Task: estimate the hybrid DFT (HSE06) result for AlIn<sub>3</sub>PAs<sub>3</sub> (Pmm2) (at 2 GPa).
Answer: calculated band-gap energy 1.20 eV

Task: estimate the PBE0+SOC result for HfThCl<sub>8</sub> (hafnium thorium chloride) (I-4m2).
Answer: calculated band-gap energy 5.31 eV

Q: What does DFT (r2SCAN) give for Tc<sub>2</sub>As<sub>3</sub>P<sub>5</sub> (P1) (keeping the Mn<sub>2</sub>As<sub>3</sub>P<sub>5</sub> lattice)?
A: The calculated band-gap energy is 0.39 eV.

Q: What does hybrid DFT (HSE06) give for aluminum diboride (P6/mmm) (-1.2% uniaxial deformation along [11-20])?
A: The calculated band-gap energy is 0.00 eV.

Q: What does hybrid DFT (HSE06) give for Sr<sub>6</sub>AlFeO<sub>2</sub> (strontium aluminum iron oxide) (Fm-3m) (-1.5% uniaxial deformation along [111])?
A: The calculated band-gap energy is 0.00 eV.

Task: estimate the CAM-B3LYP result for LiCa2SbO (P4/mmm).
Answer: calculated band-gap energy 3.57 eV

Q: What does DFT-PBEsol give for Ti<sub>3</sub>ZnC<sub>2</sub> (titanium zinc carbide) (P6<sub>3</sub>/mmc)?
A: The calculated band-gap energy is 0.00 eV.

Q: What does r2SCANh give for Sb<sub>2</sub>Se<sub>2</sub>Te (R3m) (-2% uniaxial deformation along [0001])?
A: The calculated band-gap energy is 0.62 eV.

Task: estimate the hybrid DFT (HSE06) result for Pb<sub>3</sub>ZnSe<sub>4</sub> (lead zinc selenide) (Amm2).
Answer: calculated band-gap energy 0.89 eV

Task: estimate the GW (G0W0 from HSE06) result for Zn2SnSiSbP3 (P1).
Answer: calculated band-gap energy 1.63 eV

Task: estimate the LAK result for PbSiGe<sub>2</sub> (Pmm2).
Answer: calculated band-gap energy 0.00 eV

Q: What does TASK give for K<sub>2</sub>TlCl<sub>3</sub> (potassium thallium chloride) (Immm) ((100) biaxial strain, ε = +1.5%)?
A: The calculated band-gap energy is 5.92 eV.

Q: What does DFT (LDA) give for TiPtSi (titanium platinum silicide) (F-43m)?
A: The calculated band-gap energy is 0.88 eV.

Q: What does DFT (r2SCAN) give for Cs<sub>2</sub>AuI (cesium gold iodide) (Cmcm) (remark: doubtful)?
A: The calculated band-gap energy is 1.33 eV.

Task: estimate the HSE03 result for AsSBr (P2<sub>1</sub>/m).
Answer: calculated band-gap energy 1.74 eV
Experiment gives AsSBr (phase not stated) a band gap of 2.5 eV (temperature dependence of conductivity).

Q: What does HISS give for AuPt2Zn (I-4m2)?
A: The calculated band-gap energy is 0.00 eV.